Simulation summary

Within r2SCAN meta-GGA, an interstitial C atom in Al6Re (Cmcm, No. 63) (remark: a host atom left its site as it relaxed) is found to have a defect relaxation volume (224-site supercell) of 4.6 Å^3 and a separation between the defect atom and its nearest Al neighbour of 1.99 Å.
Within r²SCAN+rVV10, the reaction O-[C3H9Si]* + MoO2Cl2 → O-MoOCl2(O[C3H9Si])* at a full inhibitor layer of (dimethylamino)trimethylsilane (bound by SiMe3(NMe2) + H* → SiC3H9* + C2H7N; 3.4 per nm²), less one molecule per cell, on a-TiO2 (4.1 OH/nm²) (A = 1.46 nm² per cell) (remark: one patch of a glass that a learned potential made) is found to have a shorter of the two Si-O distances involved in the reaction at the transition state of 2.01 Å, a reacting Si-O distance at the transition state (longer of two) of 2.04 Å and a reacting Mo-O distance at the transition state of 1.97 Å.
The initial uptake of tricarbonyl(2,3-dimethylbutadiene)ruthenium with no inhibitor on bare Pt(111) vs. methylated a-SiO2 as a SiOCH model (2.8 nm⁻² Si-CH3, 1.4 nm⁻² OH) (partial pressure of the precursor: 10 Pa) was studied in transition-state theory on optB88-vdW//r²SCAN+rVV10 (no better than guessing on published processes) (remark: r2SCAN+rVV10 missed its lab check on sticking probabilities; first steps on ideal surfaces, not a film's selectivity; one patch of a glass that a learned potential made; the slab may have a lower form; this approach missed its lab check on selectivity; uptake on Pt(111) may be too high; uptake on SiOCH may be too low), where its log10 of the Pt(111)/SiOCH uptake rate ratio at 150 °C equals 10.5.
the cleavage of one H atom from adsorbed CH3CCHCCH2 to form CH2CCHCCH2* and H* on the Sc/Si termination of ScSi(010) (axes chosen so that c < a < b) was studied in harmonic transition-state theory on optB88-vdW//rev-vdW-DF2 (remark: the same calculation in rev-vdW-DF2 missed its lab check on barriers), where its base-10 logarithm of the forward reaction rate constant in s⁻¹ at 200 °C equals 3.1, its base-10 logarithm of the forward reaction rate constant in s⁻¹ at 300 °C equals 4.8, its base-10 logarithm of the forward reaction rate constant in s⁻¹ at 400 °C equals 6.0 and its log₁₀(k_−1/s⁻¹), reverse step, per site with θ = 1 for each reacting adsorbate, T = 300 °C equals 3.6.
the gas-phase ion-pair formation e⁻ + MgCpH → MgH⁺ + Cp⁻ + e⁻ was studied in ωB97M-V//ωB97X-D3(BJ) (remark: not checked against measurements), where its thermochemical threshold at 0 K equals 8.78 eV.
the gas-phase ion-pair process e⁻ + GeH3(NCO) → GeH3⁺ + NCO⁻ + e⁻ was studied in CCSD(T)//ωB97X-D3(BJ) (remark: not checked against measurements), where its thermochemical threshold at 0 K equals 8.60 eV.
The reaction Si-O + H2O → Si-OH + H-O of one molecule with one Si-O bond in amorphous Hf2Si2O5N2 network (cleaving one typical 1.7 Å bond, attacked Si center with 3 O and 1 N ligands, leaving O linked to 2 Si and 1 Hf, angles to the bond at the leaving atom 121° and 127°) was studied in PBE0-D3(BJ) on r²SCAN+rVV10 geometries (remark: the same calculation in r2SCAN+rVV10 missed its lab check on reaction energies; a learned potential made the glass; other bonds change too; the search is unsure in glasses with a metal), where its reaction energy ΔE referenced to the isolated molecule and the bare glass, negative if favorable equals 0.68 eV.
Hf-site In paired with an interstitial H atom in m-HfO2 (charge 0, C1 symmetry, local vibrational mode: the highest of 2, mainly a stretch of O-H) was studied in r2SCAN meta-GGA (remark: the neighbours' giving way would lower it by roughly 1%), where its anharmonic fundamental frequency in the independent-mode approximation equals 3393 1/cm, its first overtone ν02 (anharmonic) equals 6599 1/cm, its anharmonic fundamental wavenumber with deuterium substituted for hydrogen equals 2504 1/cm, its anharmonic H/D frequency ratio equals 1.355 and its percentage change in wavenumber from harmonic to anharmonic equals -5.0 %.
Within PBEsol ΔSCF on r²SCAN+rVV10 geometries, a C atom (bonded to 2 C and N) of intact adsorbed aniline on GaN(10-10) (clean surface) (at a coverage of 1.01/nm²) (remark: not checked against measurements; less sure, as electrons probably drifted into a level that the hole pulls down) is found to have a C 1s XPS chemical shift with respect to aniline in the gas phase (C bonded to N and 2 C) of 0.00 eV.
The reaction Hf(NMe2)4 → Hf(NMe2)3* + NMe2* (Hf(NMe2)4 = tetrakis(dimethylamido)hafnium) at a full inhibitor layer of butanal (bound by butanal → C4H7O* + ½ H2; 4.0 per nm²) on bare W(110) (1.48 nm² cell) was studied in rev-vdW-DF2//r²SCAN+rVV10 (remark: not checked against measurements; a higher saddle may lie on the way; the inhibitors move aside, over an unknown barrier), where its ΔETS (vs. separated reactants) equals 2.85 eV, its ETS − EIS, with the adsorbed state as initial state (IS) equals 3.43 eV and its TS energy on the inhibited surface relative to that on the uninhibited surface, each at its best site equals 5.86 eV.
A C atom (in C6H15HfN2; bonded to 3 H and C; 4.1 Å above the adsorbate-free surface's top heavy atom) of the adsorbed product of the step O-Hf(NEtMe)3* → O-Hf(NEtMe)(NMeCHMe)* + HNEtMe (earlier: Hf(NEtMe)4 binds at O-H and loses NEtMe as HNEtMe) on α-cristobalite SiO2(101) slab with single (Q3) silanols at a coverage of 4.9 nm⁻² (at a coverage of 0.61/nm²) was studied in r²SCAN ΔSCF on r²SCAN+rVV10 geometries (remark: its lab check passed, but had no case like this; the product may have lower forms), where its EB(C 1s) (adsorbate-free surface E_vac = 0, calibrated to one experimental line) equals 289.95 eV.
Within r2SCAN meta-GGA, an In atom (bonded to 5 O; to 6 O without the defect; 2.34 Å from the defect) at an O vacancy (charge 0; the missing O was bonded to 1 In, 1 Ga and 2 Zn; nearest metals Ga at 1.5 Å, Zn at 1.7 Å, In at 2.3 Å, Zn at 2.6 Å and Zn at 3.3 Å) in amorphous InGaZnO4 (remark: not checked against measurements; a learned potential made the glass; with the core hole its sign may differ) is found to have an In 1s binding energy shift in the initial-state approximation, relative to the In mean in the pristine film of 0.16 eV and an initial-state indium 1s core-electron binding energy minus that of the same atom without the defect of 0.37 eV.
wurtzite AlN co-doped with Zn (16.7% of cation sites) and Si (16.7% of cation sites) ((0001) film, εxx = εyy = +1%, single SQS cell (Al32Zn8Si8N48)) was studied in r2SCAN meta-GGA (remark: not checked against measurements), where its longitudinal acoustic velocity along c (open circuit) equals 10.11 km s⁻¹.
AgInSe2 (R-3m, No. 166) (r²SCAN geometry) was studied in DFT (PBEsol) (remark: it has a gap, or nearly one, in some functional, so may be no metal; the lattice has imaginary phonons at 295 K in one or more functionals), where its specific Sharvin conductance, (0001) plane equals 0.248 ×10¹⁵ S/m², its specific Sharvin conductance, (10-10) plane equals 0.204 ×10¹⁵ S/m², its specific Sharvin conductance, (11-20) plane equals 0.205 ×10¹⁵ S/m² and its specific Sharvin conductance, (10-11) plane equals 0.202 ×10¹⁵ S/m².
An O atom (neighbours Zn at 1.97 Å (which has 4 O), Zn at 1.99 Å (4 O), Zn at 2.00 Å (4 O), Zn at 2.06 Å (4 O); 2.39 Å from the defect) at interstitial H (charge 0; as H on metal; nearest metals Zn at 1.7 Å, Zn at 2.0 Å, Zn at 2.0 Å, Zn at 2.7 Å and Zn at 3.1 Å) in amorphous In-Zn-O with In:Zn = 1:3 was studied in r2SCAN meta-GGA (remark: a learned potential made the glass; the structure isn't a minimum in HSE06; this form is never the stable one in HSE06), where its l = 0 component of the spin population in the atom's PAW augmentation sphere equals 0.005 electrons and its atomic p spin population (PAW sphere) equals 0.075 electrons.
An O atom (bonded to 1 In, 1 Ga and 1 Zn at 1.84 to 2.11 Å) in amorphous In-Ga-Zn oxide (In:Ga:Zn = 2:2:1) (defect-free, quenched sample 8) was studied in r²SCAN with semicore states (remark: such values missed their lab check; a learned potential made the glass), where its oxygen-17 quadrupolar coupling C_Q equals 4.70 MHz.
gaseous TaO(OH)⁻ (doublet, anion of: hydroxooxotantalum) was studied in ωB97X-D3(BJ), where its vibrational zero-point energy equals 0.394 eV.
Within optB88-vdW//rev-vdW-DF2, the reaction WOF4(g) + 5 SiH3N(CH3)2(g) → WSi2(s) + 5 CH3NCH2(g) + 2 SiF2(g) + SiO(g) + 10 H2(g) (remark: this method missed its lab check, putting depositions too far uphill) is found to have a reaction energy (electronic) of 7.78 eV, a reaction free energy at 200 °C with each gas at 1 bar of -0.84 eV, a reaction free energy at 300 °C with each gas at 1 bar of -2.37 eV and a reaction free energy at 400 °C with each gas at 1 bar of -3.90 eV.
Within HSE06 hybrid DFT, an interstitial Si atom in B4C (Cm, No. 8) (remark: a lower state may be missing; the guest may have taken a host atom's site; the host's gap may be too narrow; this method missed its lab check) is found to have a (0/+2) CTL above the VBM of 0.87 eV, a (0/+2) CTL below the CBM of 2.93 eV, a (-1/0) CTL above the VBM of 2.13 eV, a (-1/0) CTL below the CBM of 1.66 eV, a (-2/-1) CTL above the VBM of 2.71 eV and a (-2/-1) CTL below the CBM of 1.09 eV.
Rh(C2H5)F/RhAl(110) with mixed Al/Rh termination was studied in r²SCAN+rVV10//rev-vdW-DF2 (remark: the same calculation in rev-vdW-DF2 missed its lab check), where its formation energy relative to Rh(s), CH4(g), HF(g) and H2(g) equals 1.35 eV.
Within HSE06 on r²SCAN geometries, an O atom (bonded to 3 In and 1 Ga; 3.75 Å from the defect) at interstitial H (charge -1; as a hydroxyl; nearest metals Ga at 2.4 Å, In at 2.6 Å, Ga at 2.9 Å, Ga at 3.0 Å and Ga at 3.1 Å) in amorphous In-Ga-O with In:Ga = 1:1 (remark: such values missed their lab check; a learned potential made the glass; metals trap two of the electrons, and in HSE06 such forms are almost never as stable as charge +1; includes a lasting rearrangement of the glass) is found to have an oxygen-17 quadrupolar coupling C_Q of -2.36 MHz.
SrHfO3 (perovskite) (Pnma, stress-free, axes apc ≤ bpc ≤ cpc) was studied in DFT (PBEsol), where its unit-cell dimension a equals 4.065 Å, its lattice parameter b equals 4.074 Å, its lattice constant c equals 4.074 Å and its V/f.u. equals 67.49 Å^3.
wurtzite AlN co-doped with Zn (16.7% of cation sites) and Zr (16.7% of cation sites) ((0001) film, εxx = εyy = +3%, single SQS cell (Al32Zn8Zr8N48)) was studied in DFT (PBEsol) (remark: not checked against measurements), where its a-axis length equals 3.322 Å and its c equals 4.890 Å.
Within r²SCAN+rVV10, the reaction Ru(tmm)(CO)3 → C7H5O3Ru* + H* (by C-H scission; Ru(tmm)(CO)3 = tricarbonyl(trimethylenemethane)ruthenium) at a full inhibitor layer of aniline (bound by aniline → aniline*; 1.8 per nm²) on bare Pt(111) (1.67 nm² cell) (remark: the inhibitors move aside, over an unknown barrier) is found to have a Bader charge of the reacting C atom at the transition state of -0.14 e and a Bader charge of the reacting H atom at the transition state of 0.03 e.